* Hf2ZrCN2 (C2/m, monoclinic), ordered C2/m structure: PW91 (remark: doubtful: it includes the strain energy of another functional's geometry) E_f -1.58 eV atom⁻¹
* HfZr2TiO8 (P-4m2, tetragonal): DFT (PBEsol) E_f -3.41 eV atom⁻¹